Computed values

Task: estimate the LDA result for neutral Co on the Se site in shandite-type Co3Sn2Se2 (28-site supercell).
Answer: density of states within about 0.4 eV of the Fermi level 0.968 states/eV per atom, spin polarisation near the Fermi level -16.12 % and largest spin moment on one atom 1.721 μB

Q: What does r2SCAN+rVV10 give for a neutral Sb-on-Ti antisite (14-fold site) in Ti6CoSb2 (P-62m) (27-atom cell)?
A: The density of states within about 0.4 eV of the Fermi level is 0.793 states/eV per atom.

Task: estimate the r2SCAN result for a F-on-N substitution in titanium nitride (Ti4N) (Cmmm, No. 65) (sublattice concentration 1/6).
Answer: density of states within about 0.4 eV of the Fermi level 0.723 states/eV per atom

Task: estimate the PBEsol+SOC result for Ni2AgAl3 intermetallic (P4/mmm, No. 123).
Answer: density of states within about 0.4 eV of the Fermi level 0.326 states/eV per atom

Q: What does r2SCAN+D3(BJ)-ATM give for Ag3Cu4 intermetallic (R-3m, No. 166)?
A: The density of states within about 0.4 eV of the Fermi level is 0.272 states/eV per atom.

Q: What does rVV10 give for lithium tungsten fluoride (Li2WF6) (P-31m, No. 162)?
A: The density of states within about 0.4 eV of the Fermi level is 0.900 states/eV per atom.

Q: What does r2SCAN give for Ir substituting for Al in Al (I4/mmm) (6.25% Ir)?
A: The density of states within about 0.4 eV of the Fermi level is 0.380 states/eV per atom.

Task: estimate the HSE06 result for a neutral Ge vacancy defect (site 1 of 6) in Ge6SiC (P1, No. 1) (32-site supercell).
Answer: density of states within about 0.4 eV of the Fermi level 0.152 states/eV per atom